{"compound": "bare wurtzite ZnO(10-10) surface", "system": "surface Zn atom (bonded to 3 O, and to N of the adsorbate; 0.1 Å above the adsorbate-free surface's top heavy atom; one of 2 alike) beside the adsorbed product of the step SiH(NMe2)3 → SiH(NMe2)2* + NMe2*, surface concentration Γ = 0.75 nm⁻²", "method": "PBEsol ΔSCF on r2SCAN+rVV10 geometries", "remark": "its lab check passed, but had no case like this; its calibration, in a metal, may not carry over; the product may have lower forms", "Zn 2p3/2 binding energy (referenced to the vacuum level of the adsorbate-free surface, calibrated to one measured line) [eV]": 1025.89}